DFT results

compound	space group	system	functional	remark	result
W₂N	I4₁/amd	-	PET-MAD-S 1.6 (machine-learned potential)	-	volume 12.1 Å³ per atom
NbTi₃O₈	P2/m	+2% biaxial strain in (010), no Poisson relaxation	rSCAN	doubtful	density of states within about 0.4 eV of the Fermi level 0.325 states/eV per atom
InCuGa2O4	P-6m2	-	r2SCAN	doubtful: the gap is so narrow that the bands may be crossed or inverted	calculated smallest direct gap 0.105 eV
WPtS2Te2	Cm	-	PBE	-	volume 23.8 Å³ per atom